Computed values

| Formula | System | Functional | Remark | ⁷¹Ga quadrupole coupling constant (C_Q) [MHz] | Electric field gradient asymmetry parameter |
|---|---|---|---|---|---|
| amorphous InGaZnO4 cooled from the melt at 3 K/ps | Ga atom (bonded to 4 O; 3.86 Å from the defect) at an O vacancy holding one H (charge -1; as H on metal; the missing O was bonded to 1 In, 1 Ga and 2 Zn; nearest metals Ga at 1.2 Å, Ga at 1.7 Å, Ga at 2.8 Å, Zn at 3.0 Å and In at 3.3 Å) | r²SCAN | such values missed their lab check; a learned potential made the glass; it may ionize in a larger cell; metals trap two of the electrons, and in HSE06 such forms are almost never as stable as charge +1; the sign means little, as η is near 1 | -10.9 | 0.93 |